First-principles data

Formula; Symmetry; System; Functional; Result
Tl₂MnVCl₆; No. 148; -; r²SCAN+U; theoretical band gap 2.54 eV
FeTaV₂O₈; No. 71; -; r²SCAN+U; density 6.16 g/cm³
LiTcO4; F-43m; -; DFT (PBE); magnetic moment 0.00 μB per atom
Ce₃HgN; No. 221; -; DFT (PBE); formation energy -0.73 eV per atom
Li2MnCrO4; C2/c; -; DFT (r2SCAN); volume 8.9 Å³ per atom
PO₂Cl₃; No. 4; -; r²SCAN+D4; "density 2.08 g/cm³; energy above competing phases 183 meV/atom"
Cs2LiYF6; Fm-3m; -; hybrid DFT (HSE06); theoretical band gap 9.78 eV
PdPtBr₄; No. 13; -; HSE06+D3; magnetic moment 0.00 μB per atom
Eu₂IrH₆Cl; No. 166; U: 5, valence: 2; r²SCAN+U, with Eu²⁺ and U = 5 eV; "position of the highest filled 4f level by r2SCAN+U 1.1 eV; position of the lowest empty 4f level by r2SCAN+U 11.5 eV"
CrTeBr; Pmmn; -; r²SCAN+rVV10; volume 26.4 Å³ per atom
Mn2CrO4; Fd-3m; -; r²SCAN+U; "density 4.80 g/cm³; energy above competing phases 217 meV/atom"
sodium borohydride (NaBH₄); No. 9; -; DFT (PBE); energy above competing phases 7 meV/atom
Li2Ni2TiO5; Cm; -; r²SCAN+U; formation energy -2.16 eV per atom
K2LaIO6; Fm-3m; -; DFT (r2SCAN); "energy to give off O2 1.94 eV per molecule; mass that the first step gives off as O2 10.9 %"
Na₅Fe₂O₈; No. 35; -; r²SCAN+U; magnetic moment 0.00 μB per atom
NaFeSe2; C2/c; -; DFT (r2SCAN); formation energy -0.79 eV per atom